Computed values

PBEsol gives Cd3Mg3S2Se4 (P-3m1) an elastic constant C13 of 46.85 GPa, an elastic constant C33 of 121.5 GPa, an elastic constant C44 of 40.92 GPa, a Poisson's ratio (Hill average) of 0.266, a longitudinal speed of sound in a polycrystal of 4.818 km/s and a transverse speed of sound in a polycrystal of 2.719 km/s.
PBEsol gives AgAlSiTe4 (I-4) an elastic constant C13 of 27.28 GPa, an elastic constant C33 of 50.93 GPa, an elastic constant C44 of 26.40 GPa, a Poisson's ratio (Hill average) of 0.261, a longitudinal speed of sound in a polycrystal of 3.321 km/s and a transverse speed of sound in a polycrystal of 1.887 km/s.
SOGGA11 gives strontium zinc phosphide (SrZn2P2) (I4/mmm, #139) an elastic constant C13 of 25.28 GPa, an elastic constant C33 of 92.42 GPa, an elastic constant C44 of 1.69 GPa and a Poisson's ratio (Hill average) of 0.383.
PBEsol gives Sr2MgAg intermetallic (P4mm, #99) an elastic constant C13 of 16.87 GPa, an elastic constant C33 of 37.01 GPa, an elastic constant C44 of 14.76 GPa, a Drude plasma energy (mean over directions) of 3.675 eV, a Drude plasma energy (in the basal plane) of 3.611 eV and a Drude plasma energy (along c) of 3.798 eV.
HSE06 gives yttrium cobalt hydride (YCoH6) (R-3m, #166) an elastic constant C13 of 38.54 GPa, an elastic constant C33 of 148.5 GPa, an elastic constant C44 of 42.64 GPa, a Poisson's ratio (Hill average) of 0.229, a longitudinal speed of sound in a polycrystal of 6.075 km/s and a transverse speed of sound in a polycrystal of 3.603 km/s.
LDA gives Na2InGaS4 (I-42m) an elastic constant C13 of 33.77 GPa, an elastic constant C33 of 74.62 GPa, an elastic constant C44 of 2.79 GPa and a Poisson's ratio (Hill average) of 0.416.
PBEsol gives SrNiZnGa intermetallic (R3m, #160) an elastic constant C13 of 21.07 GPa, an elastic constant C33 of 90.47 GPa, an elastic constant C44 of 11.73 GPa, a Poisson's ratio (Hill average) of 0.314, a longitudinal speed of sound in a polycrystal of 4.066 km/s and a transverse speed of sound in a polycrystal of 2.118 km/s.
PBEsol predicts that Ca2BiNbO6 (R-3) has an elastic constant C13 of 77.56 GPa, an elastic constant C33 of 177.7 GPa, an elastic constant C44 of 59.82 GPa, a Poisson's ratio (Hill average) of 0.297, a longitudinal speed of sound in a polycrystal of 6.124 km/s and a transverse speed of sound in a polycrystal of 3.291 km/s.